Computed values

Formula  Space group  Functional  Indium–phosphorus distance for the 4 closest phosphorus neighbors [Å]  Stretching force constant between indium and each of its 4 nearest phosphorus atoms [eV/Å²]
zinc-blende InP  F-43m  PBEsol  2.57  5.6